Q: What does harmonic transition-state theory on r2SCAN+rVV10//rev-vdW-DF2 give for the reaction Ru(Me-amd)2(CO)2* → Ru(Me-amd)(CO)2* + Me-amd* on Ru(0001) precovered with 3.8 NH per nm² (1.59 nm² cell, Me-amd: N,N'-dimethylacetamidinate) (remark: the same calculation in rev-vdW-DF2 missed its lab check on clean surfaces' barriers; the barrier may be far too high, as the path may not begin at the reactant's lowest pose; DFT didn't follow the whole path; may be too fast, as any rise to the separated fragments isn't counted)?
A: The log10(kf/s⁻¹) at 200 °C is 7.3, the log10(kf/s⁻¹) at 300 °C is 8.5, the log10(kf/s⁻¹) at 400 °C is 9.4 and the common logarithm of the reaction probability per surface collision from the gas phase at 300 °C, layer blocking not included is 0.0.

Q: What does harmonic transition-state theory on RPBE//rev-vdW-DF2 give for the SiCl3–H bond-breaking step SiHCl3* → SiCl3* + H* on Si-terminated TaSi2(10-12) with 3.9 N(CH3)2 nm⁻² preadsorbed (lateral cell area: 1.53 nm²) (remark: the barrier may be too low, as DFT didn't follow the whole path; may be too fast, as any rise to the separated fragments isn't counted; the reactant is unbound in this method, so this means little)?
A: The log10(kf/s⁻¹) at 200 °C is -6.6, the log10(kf/s⁻¹) at 300 °C is -3.2 and the log10(kf/s⁻¹) at 400 °C is -0.9.

Q: What does harmonic transition-state theory on RPBE//rev-vdW-DF2 give for the C54-TiSi2(111) surface step SiH3Cl(a) → SiH3(a) + Cl(a) (Si-terminated, 10.3 CH3/nm² preadsorbed) (lateral cell area: 1.36 nm²) (remark: the surface itself rearranges; the layer rearranges into a lower form than its reference; the layer has a lower arrangement that the search missed; counts from the reactant's rearranged layer; the top may be too high, as its layer is in a higher form than the reactant's; may include a further rebuilding of the surface; the barrier may be too low, as DFT didn't follow the whole path; the reactant is unbound in this method, so this means little)?
A: The log10(kf/s⁻¹) at 200 °C is -26.0, the log10(kf/s⁻¹) at 300 °C is -19.7 and the log10(kf/s⁻¹) at 400 °C is -15.3.

Q: What does harmonic transition-state theory on optB88-vdW//rev-vdW-DF2 give for BHF(ads) → BH(ads) + F(ads) on the Ir(100) surface (remark: the same calculation in rev-vdW-DF2 missed its lab check on barriers)?
A: The log10(kf/s⁻¹) at 200 °C is 4.2, the log10(kf/s⁻¹) at 300 °C is 5.5, the log10(kf/s⁻¹) at 400 °C is 6.5 and the lg(k_rev/s⁻¹) at 300 °C, site-normalised, unit coverages is 6.6.

Task: estimate the harmonic transition-state theory on rev-vdW-DF2 result for the reaction Ni(tmeda)(CH3)Cl* + H* → Ni(tmeda)Cl* + CH4* on Al-terminated Ni2Al3(10-11) (tmeda: tetramethylethylenediamine) (remark: this method missed its lab check on barriers; a bond is so stretched that an adsorbate may be little more than its pieces; the barrier may be far too high, as the path may not begin at the reactant's lowest pose; only an estimate, as no saddle converged; further bonds break past the saddle).
Answer: lg(kf/s⁻¹) at 200 °C, site-normalised, unit coverages -13.6, lg(kf/s⁻¹) at 300 °C, site-normalised, unit coverages -8.8 and lg(kf/s⁻¹) at 400 °C, site-normalised, unit coverages -5.4

Task: estimate the harmonic transition-state theory on RPBE//rev-vdW-DF2 result for the elementary step NH3* → NH2* + H* on CoAl(110) (Al/Co termination, Al(CH3) precoverage 6.6 nm⁻²) (lateral cell area: 0.91 nm²) (remark: the layer rearranges into a higher form than its reference, and a lower one may exist; the reactant is unbound in this method, so this means little).
Answer: log10(kf/s⁻¹) at 200 °C -0.1, log10(kf/s⁻¹) at 300 °C 2.1 and log10(kf/s⁻¹) at 400 °C 3.7

Q: What does harmonic transition-state theory on r2SCAN+rVV10//rev-vdW-DF2 give for splitting of chemisorbed CH3CC into adsorbed CH2CC and a hydrogen adatom on Al-terminated NiAl(100) (remark: the same calculation in rev-vdW-DF2 missed its lab check on barriers)?
A: The log10(kf/s⁻¹) at 200 °C is 1.3, the log10(kf/s⁻¹) at 300 °C is 3.3, the log10(kf/s⁻¹) at 400 °C is 4.7 and the lg(k_rev/s⁻¹) at 300 °C, site-normalised, unit coverages is -0.5.

Q: What does harmonic transition-state theory on rev-vdW-DF2 give for the reaction MoF5* → MoF4* + F* on Mo(110) precovered with 10.7 O per nm² (1.12 nm² cell) (remark: this method missed its lab check on clean surfaces' barriers; the layer rearranges into a higher form than its reference, and a lower one may exist; an adsorbed state may be short-lived; it may split as it lands; the layer has a lower arrangement that the search missed; the barrier may be too high, as the path starts above the reactants' lowest state; may be too fast, as any rise to the separated fragments isn't counted)?
A: The log10(kf/s⁻¹) at 200 °C is 1.9, the log10(kf/s⁻¹) at 300 °C is 3.8 and the log10(kf/s⁻¹) at 400 °C is 5.1.

Q: What does harmonic transition-state theory on rev-vdW-DF2 give for CO2* dissociation to CO* + O* over O-precovered (12.1 nm⁻²), Si-terminated tetragonal MoSi2(112) (lateral cell area: 1.24 nm²) (remark: this method missed its lab check on clean surfaces' barriers; the surface itself rearranges; the layer rearranges into a higher form than its reference, and a lower one may exist; the layer has a lower arrangement that the search missed; the barrier may be too high, as the path starts above the reactants' lowest state; may include a further rebuilding of the surface)?
A: The log10(kf/s⁻¹) at 200 °C is 3.3, the log10(kf/s⁻¹) at 300 °C is 5.5 and the log10(kf/s⁻¹) at 400 °C is 7.0.

Task: estimate the harmonic transition-state theory on rev-vdW-DF2 result for AlHBr2* → AlBr2* + H* on the Al-terminated D0₂₃ ZrAl3(110) surface (remark: this method missed its lab check on barriers).
Answer: log10(kf/s⁻¹) at 200 °C 10.5, log10(kf/s⁻¹) at 300 °C 11.0, log10(kf/s⁻¹) at 400 °C 11.4, lg(k_rev/s⁻¹) at 300 °C, site-normalised, unit coverages 11.8 and reactive sticking coefficient at 300 °C (log10) 0.0

Task: estimate the harmonic transition-state theory on r2SCAN+rVV10//rev-vdW-DF2 result for the reaction iPr-dad* → CH3CH(CH3)NCHCHNC(CH3)CH3* + H* on Ni/Si-terminated NiSi(010) (axes b < a < c) (iPr-dad: 1,4-diisopropyl-1,4-diazabutadiene) (remark: the same calculation in rev-vdW-DF2 missed its lab check on barriers).
Answer: log10(kf/s⁻¹) at 200 °C 5.8, log10(kf/s⁻¹) at 300 °C 7.0, log10(kf/s⁻¹) at 400 °C 7.8, lg(k_rev/s⁻¹) at 300 °C, site-normalised, unit coverages 3.4 and reactive sticking coefficient at 300 °C (log10) 0.0

Q: What does harmonic transition-state theory on r2SCAN+rVV10//rev-vdW-DF2 give for the reaction RuHCl3* → RuCl3* + H* on Al/Ru-terminated RuAl(110) (remark: the same calculation in rev-vdW-DF2 missed its lab check on barriers; the slab's lower magnetic state isn't used)?
A: The log10(kf/s⁻¹) at 200 °C is 11.7, the log10(kf/s⁻¹) at 300 °C is 12.0, the log10(kf/s⁻¹) at 400 °C is 12.1 and the lg(k_rev/s⁻¹) at 300 °C, site-normalised, unit coverages is 11.9.

Q: What does harmonic transition-state theory on optB88-vdW//rev-vdW-DF2 give for the reaction Rh(C2H4)2(Cp)* → Rh(C2H4)2* + (Cp)* on Rh(111) precovered with 3.8 NH per nm² (lateral cell area: 1.57 nm²) (remark: the same calculation in rev-vdW-DF2 missed its lab check on clean surfaces' barriers; only an estimate, as no saddle converged; may be too fast, as any rise to the separated fragments isn't counted)?
A: The log10(kf/s⁻¹) at 200 °C is 3.3, the log10(kf/s⁻¹) at 300 °C is 4.9 and the log10(kf/s⁻¹) at 400 °C is 6.0.

Q: What does harmonic transition-state theory on RPBE//rev-vdW-DF2 give for the surface reaction IrF6* → IrF5* + F* over IrSi(011), Si-terminated, axes b < a < c, with a preadsorbed Cl density of 7.6 per nm² (lateral cell area: 1.57 nm²) (remark: the barrier may be too high, as the path starts above the reactants' lowest state; the layer rearranges into a higher form than its reference, and a lower one may exist; the saddle is mainly another motion than the bond's breaking; may be too fast, as any rise to the separated fragments isn't counted)?
A: The log10(kf/s⁻¹) at 200 °C is 8.7, the log10(kf/s⁻¹) at 300 °C is 9.4 and the log10(kf/s⁻¹) at 400 °C is 9.9.

Q: What does harmonic transition-state theory on optB88-vdW//rev-vdW-DF2 give for the reaction Al(N(CH3)2)2I* → Al(N(CH3)2)2* + I* on Al/Cu-terminated θ-CuAl2(101) (remark: the same calculation in rev-vdW-DF2 missed its lab check on barriers)?
A: The log10(kf/s⁻¹) at 200 °C is 7.1, the log10(kf/s⁻¹) at 300 °C is 8.1, the log10(kf/s⁻¹) at 400 °C is 8.9, the lg(k_rev/s⁻¹) at 300 °C, site-normalised, unit coverages is 10.3 and the reactive sticking coefficient at 300 °C (log10) is 0.0.

Task: estimate the harmonic transition-state theory on r2SCAN+rVV10//rev-vdW-DF2 result for dissociation of cyclic CH(SiH2)CHCHCHCH* into (Cp)* + SiH2* on Si/Ti-terminated Ti5Si3(0001) (remark: the same calculation in rev-vdW-DF2 missed its lab check on barriers; run without spin, with rev-vdW-DF2's change with spin added; the program warned about an electronic state).
Answer: log10(kf/s⁻¹) at 200 °C 9.7, log10(kf/s⁻¹) at 300 °C 10.2, log10(kf/s⁻¹) at 400 °C 10.6 and lg(k_rev/s⁻¹) at 300 °C, site-normalised, unit coverages 1.7

Q: What does harmonic transition-state theory on RPBE//rev-vdW-DF2 give for CoH* + H* -> Co* + H2* on cobalt(0001) (remark: the saddle is only one stage's, and another may be higher; DFT didn't follow the whole path)?
A: The lg(kf/s⁻¹) at 300 °C, site-normalised, unit coverages is 6.2, the lg(kf/s⁻¹) at 400 °C, site-normalised, unit coverages is 7.4 and the lg(k_rev/s⁻¹) at 300 °C, site-normalised, unit coverages is 9.8.

Task: estimate the harmonic transition-state theory on r2SCAN+rVV10//rev-vdW-DF2 result for the dissociation of adsorbed SiFI2 into adsorbed SiFI and adsorbed I on the Si-terminated (021) surface of ZrSi2 (c < a < b setting) (remark: the same calculation in rev-vdW-DF2 missed its lab check on barriers).
Answer: log10(kf/s⁻¹) at 200 °C 8.4, log10(kf/s⁻¹) at 300 °C 9.2, log10(kf/s⁻¹) at 400 °C 9.7 and lg(k_rev/s⁻¹) at 300 °C, site-normalised, unit coverages -0.1

Q: What does harmonic transition-state theory on RPBE//rev-vdW-DF2 give for the SiHCl3* → SiCl3* + H* reaction on CO-precovered (6.2 CO/nm²) RuSi(110) of CsCl type with Ru/Si termination (lateral cell area: 0.97 nm²) (remark: DFT didn't follow the whole path; may be too fast, as any rise to the separated fragments isn't counted; the reactant is unbound in this method, so this means little)?
A: The log10(kf/s⁻¹) at 200 °C is 3.4, the log10(kf/s⁻¹) at 300 °C is 4.9 and the log10(kf/s⁻¹) at 400 °C is 5.9.

Q: What does harmonic transition-state theory on r2SCAN+rVV10//rev-vdW-DF2 give for the reaction Hf(NH2)CpCl2* → HfCpCl2* + NH2* on Hf/N-terminated HfN(100) (remark: the same calculation in rev-vdW-DF2 missed its lab check on barriers)?
A: The log10(kf/s⁻¹) at 200 °C is 3.6, the log10(kf/s⁻¹) at 300 °C is 5.3, the log10(kf/s⁻¹) at 400 °C is 6.4 and the lg(k_rev/s⁻¹) at 300 °C, site-normalised, unit coverages is 10.2.

Q: What does harmonic transition-state theory on r2SCAN+rVV10//rev-vdW-DF2 give for the reaction Sc(Me-amd)2* → Sc(CH3NC(CH3)NCH2)(Me-amd)* + H* on Sc/Si-terminated ScSi(010) (axes c < a < b) (Me-amd: N,N'-dimethylacetamidinate) (remark: the same calculation in rev-vdW-DF2 missed its lab check on barriers)?
A: The log10(kf/s⁻¹) at 200 °C is 3.6, the log10(kf/s⁻¹) at 300 °C is 5.2, the log10(kf/s⁻¹) at 400 °C is 6.3 and the lg(k_rev/s⁻¹) at 300 °C, site-normalised, unit coverages is 4.2.

Q: What does harmonic transition-state theory on RPBE//rev-vdW-DF2 give for the reaction CH2OH* → HCHO* + H* on Si-terminated HfSi(210) (axes b < c < a)?
A: The log10(kf/s⁻¹) at 200 °C is 6.7, the log10(kf/s⁻¹) at 300 °C is 7.7, the log10(kf/s⁻¹) at 400 °C is 8.5 and the lg(k_rev/s⁻¹) at 300 °C, site-normalised, unit coverages is 1.6.

Task: estimate the harmonic transition-state theory on rev-vdW-DF2 result for the reaction Ni(CH2CHCH2)2* → Ni(CH2CHCH2)* + CH2CHCH2* on Ni-terminated δ-Ni2Si(100) (axes b < a < c) precovered with 4.8 I per nm² (1.05 nm² cell) (remark: this method missed its lab check on clean surfaces' barriers; close to its periodic image, so may depend on the cell's size; the layer rearranges into a higher form than its reference, and a lower one may exist; may be too fast, as any rise to the separated fragments isn't counted).
Answer: log10(kf/s⁻¹) at 200 °C 8.4, log10(kf/s⁻¹) at 300 °C 9.0 and log10(kf/s⁻¹) at 400 °C 9.4

Q: What does harmonic transition-state theory on r2SCAN+rVV10//rev-vdW-DF2 give for the reaction SiF3CH3* → CH3* + SiF3* on Co/Si-terminated CoSi2(110) (remark: the same calculation in rev-vdW-DF2 missed its lab check on barriers; DFT didn't follow the whole path)?
A: The log10(kf/s⁻¹) at 200 °C is 2.2, the log10(kf/s⁻¹) at 300 °C is 3.8, the log10(kf/s⁻¹) at 400 °C is 4.9, the lg(k_rev/s⁻¹) at 300 °C, site-normalised, unit coverages is 1.1 and the reactive sticking coefficient at 300 °C (log10) is -8.7.